Simulation summary

## near-interfacial V_O defect with one H atom added, a-Al$_2$O$_3$ on a-SiO$_2$, 1.2 Å into the amorphous Al2O3 from interface 2
HISS results
remark: one site in one model; a lower structure may be missing; not checked against measurements
passivation reaction energy (negative if exothermic) exchanging atoms with H2 molecules (Fermi level at mid-gap of amorphous Al2O3): -0.24 eV

## tantalum mononitride in P-6m2, no. 187, Fe diffusing by the vacancy mechanism, on Ta's site, paired with a vacancy of Ta
r²SCAN results
remark: not checked against measurements
solute-vacancy binding energy (positive if they attract): 0.41 eV